Simulation summary

Crystal	Symmetry	Theory	Remark	Result
orthorhombic Mn₄PdPt	Amm2, No. 38	PBEsol	doubtful	density 11.44 g/cm³; mean distance to the nearest neighbour 2.499 Å; lattice constant a 4.235 Å; lattice constant b 2.639 Å; lattice constant c 13.54 Å; mean distance from the Pt site to its 12 nearest neighbours 2.662 Å
Sc3Sn	Pm-3m	r²SCAN	-	density 4.578 g/cm³; mean distance to the nearest neighbour 3.192 Å; lattice constant a 4.514 Å; mean distance from the Sc site to its 12 nearest neighbours 3.192 Å
tetragonal Na₂TlAsO₄	I4̄2m, No. 121	HSE06	-	density 5.081 g/cm³; mean distance to the nearest neighbour 2.002 Å; lattice constant a 5.749 Å; lattice constant c 7.699 Å; mean distance from the As site to its 4 nearest neighbours 1.702 Å
cubic CaRu₄Sb₁₂	Im3̄, No. 204	PBEsol	-	density 7.934 g/cm³; mean distance to the nearest neighbour 2.661 Å; lattice constant a 9.274 Å; mean distance from the Ru site to its 6 nearest neighbours 2.609 Å
monoclinic ordered YCuSe₀.₇₅S₀.₂₅Te	Pm, No. 6	HSE06	-	density 5.279 g/cm³; mean distance to the nearest neighbour 2.677 Å; lattice constant a 7.370 Å; lattice constant b 4.257 Å; lattice constant c 14.15 Å; β of the conventional cell 100.2 °
tetragonal Al₃MoRu₂	P4/mmm, No. 123	r²SCAN	-	density 7.550 g/cm³; mean distance to the nearest neighbour 2.571 Å; lattice constant a 2.959 Å; lattice constant c 9.522 Å; mean distance from the Al site to its 8 nearest neighbours 2.631 Å
hexagonal LuZr₈	P6/mmm, No. 191	r²SCAN	-	density 7.089 g/cm³; mean distance to the nearest neighbour 2.953 Å; lattice constant a 8.759 Å; lattice constant c 3.190 Å; mean distance from the Lu site to its 14 nearest neighbours 3.339 Å
rhombohedral SrCd₂Au₂Al₂	R3̄m, No. 166	r²SCAN	-	density 8.045 g/cm³; mean distance to the nearest neighbour 2.788 Å; lattice constant a 4.435 Å; lattice constant c 27.64 Å; mean distance from the Cd site to its 10 nearest neighbours 2.977 Å
tetragonal NiAgIr₆	P4/mmm, No. 123	r²SCAN	-	density 19.26 g/cm³; mean distance to the nearest neighbour 2.676 Å; lattice constant a 3.845 Å; lattice constant c 7.696 Å; mean distance from the Ni site to its 12 nearest neighbours 2.681 Å
orthorhombic Ga₂InAs₃	Cmc2₁, No. 36	r²SCAN	-	density 5.395 g/cm³; mean distance to the nearest neighbour 2.480 Å; lattice constant a 4.092 Å; lattice constant b 21.35 Å; lattice constant c 6.749 Å; mean distance from the In site to its 4 nearest neighbours 2.616 Å
orthorhombic La₂Pt	Pnma, No. 62	r²SCAN	-	density 9.059 g/cm³; mean distance to the nearest neighbour 2.902 Å; lattice constant a 7.388 Å; lattice constant b 5.107 Å; lattice constant c 9.190 Å; mean distance from the La site to its first shell of neighbours 3.085 Å
tetragonal NiO₂	P4₂/mnm, No. 136	r2SCAN+rVV10	-	density 5.822 g/cm³; mean distance to the nearest neighbour 1.837 Å; lattice constant a 4.248 Å; lattice constant c 2.866 Å; shortest distance from Ni to another atom 1.837 Å